Computed values

With HSE06//r2SCAN+rVV10, we obtain for the reaction Cl(g) → Cl(surface) on initially bare Si(111), with adatoms and rest atoms (2×2), after adsorbing 3.9 Cl per nm² (1.53 nm² cell) (remark: r2SCAN+rVV10 missed its lab check on metals) a mean reaction energy between zero coverage and this coverage of -3.99 eV.
With rev-vdW-DF2//r2SCAN+rVV10, we obtain for the reaction O(surface) + H2S(g) → S(surface) + H2O(g) on initially bare rutile GeO2(110), after replacing 0.9 O per nm² by S (1.07 nm² cell) (remark: not checked against measurements; sensitive to the slab's thickness) a mean reaction energy between zero coverage and this coverage of -0.04 eV.
With r2SCAN+rVV10, we obtain for the reaction O(g) → O(surface) on O-covered Ir(111) at a coverage of 3.9 O atoms/nm², starting from the clean surface (0.76 nm² cell) (remark: this method missed its lab check) a mean reaction energy between zero coverage and this coverage of -4.76 eV.
Calculations on the reaction 1/2 O2(g) → O(surface) on initially bare Ag(100), after adsorbing 24.1 O per nm² (1.33 nm² cell) with r2SCAN+rVV10 (remark: this method missed its lab check; a rebuilt layer, which a real surface needn't reach; the slab may be too thin) yield a mean reaction energy between zero coverage and this coverage of -0.49 eV and a mean reaction energy between 18.1 nm⁻² and this coverage of -0.30 eV.
With rev-vdW-DF2//r2SCAN+rVV10, we obtain for the reaction HF(g) → HF(surface, split or whole) on GaN(10-10):F,H (one F per top Ga, one H per top N) + 8.1 HF nm⁻² (0.99 nm² cell) (remark: not checked against measurements; a rebuilt layer, which a real surface needn't reach) a mean reaction energy between zero coverage and this coverage of -0.70 eV and a mean reaction energy between 6.1 nm⁻² and this coverage of -0.74 eV.
With HSE06//r2SCAN+rVV10, we obtain for the reaction HF(g) → HF(surface, split or whole) on HF/fluorinated Y2O3(111) (bixbyite, 4.1 HF per nm² adsorbed on a surface with 3.1 bridging F per nm²) (1.94 nm² cell) (remark: not checked against measurements; a rebuilt layer, which a real surface needn't reach) a mean reaction energy between zero coverage and this coverage of -2.05 eV and a mean reaction energy between 3.1 nm⁻² and this coverage of -1.83 eV.
With RPBE//r2SCAN+rVV10, we obtain for the reaction O(surface) + 2 HF(g) → 2 F(surface) + H2O(g) on initially clean anatase TiO2(001) after substitution of 7.0 O atoms per nm², each by 2 F (1.28 nm² cell) (remark: not checked against measurements; the starting surface has a lower form) a mean reaction energy between zero coverage and this coverage of -1.38 eV and a mean reaction energy between 5.5 nm⁻² and this coverage of -0.97 eV.
Calculations on the reaction 1/2 H2(g) → H(surface) on H-covered Nb(110) at a coverage of 26.1 H atoms/nm², starting from the clean surface (0.92 nm² cell) with rev-vdW-DF2//r2SCAN+rVV10 (remark: r2SCAN+rVV10 missed its lab check) yield a mean reaction energy between zero coverage and this coverage of -0.67 eV and a mean reaction energy between 19.5 nm⁻² and this coverage of -0.43 eV.
With RPBE//r2SCAN+rVV10, we obtain for the reaction 1/2 O2(g) → O(surface) on initially bare Si0.5Ge0.5(100)-p(2×2) with buckled dimers after adsorption of 0.8 O per nm² (1.23 nm² cell) (remark: r2SCAN+rVV10 missed its lab check on metals; a rebuilt layer, which a real surface needn't reach; one random arrangement of the alloy) a mean reaction energy between zero coverage and this coverage of -3.21 eV.
With r2SCAN+rVV10, we obtain for the reaction OH(surface) + 1/2 Cl2(g) → Cl(surface) + 1/2 O2(g) + 1/2 H2(g) on rearranged form of hydroxylated tetragonal SrTiO3(001), SrO-ended, with OH that bridge two Sr and lattice OH, after replacing 3.3 OH per nm² by Cl (1.21 nm² cell) (remark: not checked against measurements) a mean reaction energy between zero coverage and this coverage of 0.55 eV.
Calculations on the reaction 1/2 Br2(g) → Br(surface) on initially bare InP(110), after adsorbing 2.7 Br per nm² (1.47 nm² cell) with HSE06//r2SCAN+rVV10 (remark: r2SCAN+rVV10 missed its lab check on metals; a rebuilt layer, which a real surface needn't reach) yield a mean reaction energy between zero coverage and this coverage of -1.56 eV and a mean reaction energy between 1.4 nm⁻² and this coverage of -1.88 eV.
Calculations on the reaction Cl(g) → Cl(surface) on initially bare In0.5Ga0.5As(110), after adsorbing 4.1 Cl per nm² (1.46 nm² cell) with HSE06//r2SCAN+rVV10 (remark: r2SCAN+rVV10 missed its lab check on metals; a rebuilt layer, which a real surface needn't reach; the alloy is an ordered stand-in) yield a mean reaction energy between zero coverage and this coverage of -2.98 eV.
Calculations on the reaction OH(surface) + HBr(g) → Br(surface) + H2O(g) on hydroxylated rutile SnO2 (110) surface (4.7 terminal OH/nm², 4.7 bridging OH/nm²) after Br substitution of 0.8 OH/nm² (1.29 nm² cell) with r2SCAN+rVV10 (remark: not checked against measurements; sensitive to the slab's thickness) yield a mean reaction energy between zero coverage and this coverage of -0.50 eV.
Calculations on the reaction S(g) → S(surface) on TiN (100) surface, bare before adsorption, with 5.6 × 10¹⁴ S atoms/cm² adsorbed (0.71 nm² cell) with rev-vdW-DF2//r2SCAN+rVV10 (remark: not checked against measurements; a rebuilt layer, which a real surface needn't reach) yield a mean reaction energy between zero coverage and this coverage of -3.76 eV.
Calculations on the reaction S(g) → S(surface) on S-covered Mo(211) at a coverage of 8.3 S atoms/nm², starting from the clean surface (0.97 nm² cell) with r2SCAN+rVV10 (remark: this method missed its lab check; a rebuilt layer, which a real surface needn't reach; r2SCAN+rVV10's magnetism here may be an artefact) yield a mean reaction energy between zero coverage and this coverage of -5.92 eV.
Calculations on the reaction 1/2 Br2(g) → Br(surface) on GaAs (110) surface, bare before adsorption, with 3.0 × 10¹⁴ Br atoms/cm² adsorbed (1.35 nm² cell) with HSE06//r2SCAN+rVV10 (remark: r2SCAN+rVV10 missed its lab check on metals; a rebuilt layer, which a real surface needn't reach) yield a mean reaction energy between zero coverage and this coverage of -1.49 eV and a mean reaction energy between 1.5 nm⁻² and this coverage of -1.76 eV.
With rev-vdW-DF2//r2SCAN+rVV10, we obtain for the reaction HI(g) → I(surface) + 1/2 H2(g) on ZrN (100) surface, bare before adsorption, with 2.4 × 10¹⁴ I atoms/cm² adsorbed (0.84 nm² cell) (remark: not checked against measurements) a mean reaction energy between zero coverage and this coverage of -2.34 eV.
Calculations on the reaction H(surface) + 1/2 Br2(g) → Br(surface) + 1/2 H2(g) on Br-exchanged Ge(111):H (one H per top Ge atom) with 4.8 H per nm² converted to Br (1.25 nm² cell) with rev-vdW-DF2//r2SCAN+rVV10 (remark: r2SCAN+rVV10 missed its lab check on metals) yield a mean reaction energy between zero coverage and this coverage of -1.32 eV.
Calculations on the reaction HF(g) → HF(surface, split or whole) on initially bare WO3(001) (monoclinic phase) + 2.8 HF/nm² adsorbed (1.08 nm² cell) with RPBE//r2SCAN+rVV10 (remark: not checked against measurements) yield a mean reaction energy between zero coverage and this coverage of -0.16 eV and a mean reaction energy between 1.8 nm⁻² and this coverage of -0.08 eV.
Calculations on the reaction O(surface) + 2 HF(g) → 2 F(surface) + H2O(g) on rearranged form of fluorinated α-Al2O3(1-102), with terminal F and bridging F, after replacing 4.9 O per nm² by 2 F each (1.22 nm² cell) with (RPA+rSE)@PBEsol//r2SCAN+rVV10 (remark: not checked against measurements; a rebuilt layer, which a real surface needn't reach) yield a mean reaction energy between zero coverage and this coverage of -1.71 eV.
With rev-vdW-DF2//r2SCAN+rVV10, we obtain for the reaction HF(g) → F(surface) + 1/2 H2(g) on rearranged form of bare C54-TiSi2(001), after adsorbing 3.8 F per nm² (1.57 nm² cell) (remark: not checked against measurements; a rebuilt layer, which a real surface needn't reach) a mean reaction energy between zero coverage and this coverage of -1.75 eV.
Calculations on the reaction HBr(g) → HBr(surface, split or whole) on hexagonal La2O3(0001) with 11.6 HBr nm⁻² adsorbed on the initially clean surface (1.20 nm² cell) with r2SCAN+rVV10 (remark: not checked against measurements; a rebuilt layer, which a real surface needn't reach) yield a mean reaction energy between zero coverage and this coverage of -2.14 eV and a mean reaction energy between 7.5 nm⁻² and this coverage of -1.91 eV.
Calculations on the reaction H(surface) + 1/2 Cl2(g) → Cl(surface) + 1/2 H2(g) on diamond(111), with one H on each top C atom, after replacing 18.3 H per nm² by Cl (0.88 nm² cell) with HSE06//r2SCAN+rVV10 (remark: r2SCAN+rVV10 missed its lab check on metals; a rebuilt layer, which a real surface needn't reach) yield a mean reaction energy between zero coverage and this coverage of 1.45 eV.
With rev-vdW-DF2//r2SCAN+rVV10, we obtain for the reaction H(g) → H(surface) on H-covered Rh(100) at a coverage of 0.9 H atoms/nm², starting from the clean surface (1.15 nm² cell) (remark: r2SCAN+rVV10 missed its lab check) a mean reaction energy between zero coverage and this coverage of -2.94 eV.
Calculations on the reaction O(g) → O(surface) on otherwise bare NiSi(010) slab (Pnma, with b the smallest lattice parameter) carrying 28.3 O adatoms per nm² (1.13 nm² cell) with RPBE//r2SCAN+rVV10 (remark: not checked against measurements; a rebuilt layer, which a real surface needn't reach; r2SCAN+rVV10's magnetism here may be an artefact; the starting surface has a lower form) yield a mean reaction energy between zero coverage and this coverage of -6.26 eV.
With r2SCAN+rVV10, we obtain for the reaction H(surface) + HI(g) → I(surface) + H2(g) on H-terminated 4H-SiC(0001) (one H per top Si) with 6.1 H per nm² replaced by I (0.98 nm² cell) (remark: this method missed its lab check on metals; on the hexagonally stacked one of this polytype's two terraces) a mean reaction energy between zero coverage and this coverage of -0.43 eV and a mean reaction energy between 3.1 nm⁻² and this coverage of -0.02 eV.
With r2SCAN+rVV10, we obtain for the reaction O(surface) + 1/2 S2(g) → S(surface) + 1/2 O2(g) on initially bare MgO(100) with 8.5 × 10¹⁴ O cm⁻² replaced by S (1.41 nm² cell) (remark: not checked against measurements; a rebuilt layer, which a real surface needn't reach) a mean reaction energy between zero coverage and this coverage of 2.49 eV.
With rev-vdW-DF2//r2SCAN+rVV10, we obtain for the reaction 1/2 O2(g) → O(surface) on RuAl (110) surface, bare before adsorption, with 8.0 × 10¹⁴ O atoms/cm² adsorbed (1.00 nm² cell) (remark: r2SCAN+rVV10 missed its lab check; a rebuilt layer, which a real surface needn't reach; r2SCAN+rVV10's magnetism here may be an artefact) a mean reaction energy between 4.0 nm⁻² and this coverage of -3.58 eV.
Calculations on the reaction HCl(g) → HCl(surface, split or whole) on rearranged configuration of a-SiO2 with surface OH after HCl adsorption at 0.7 molecules/nm² (1.45 nm² cell) with RPA@PBEsol//r2SCAN+rVV10 (remark: not checked against measurements; a rebuilt layer, which a real surface needn't reach; one patch of a glass that a learned potential made) yield a mean reaction energy between zero coverage and this coverage of -0.53 eV.
Calculations on the reaction HF(g) → HF(surface, split or whole) on 1.3 nm⁻² HF adsorbed on β-Si3N4(0001) with 6.0 nm⁻² NH2 and 6.0 nm⁻² NH (1.50 nm² cell) with HSE06//r2SCAN+rVV10 (remark: not checked against measurements) yield a mean reaction energy between zero coverage and this coverage of -1.25 eV and a mean reaction energy between 0.7 nm⁻² and this coverage of -1.34 eV.
With rev-vdW-DF2//r2SCAN+rVV10, we obtain for the reaction HF(g) → HF(surface, split or whole) on slab of AlN(0001) passivated with NH2 on ¾ of its uppermost Al atoms and NH3 on the remaining ¼, at an added HF coverage of 4.0 per nm² (1.00 nm² cell) (remark: not checked against measurements; the polar slab has an unscreened field) a mean reaction energy between 2.0 nm⁻² and this coverage of -1.65 eV.